Computed values

GGA-PBEsol predicts that the (001) surface of CaLa2Zn [Immm] (12.3 Å film) has a γ_surf of 1.10 J/m².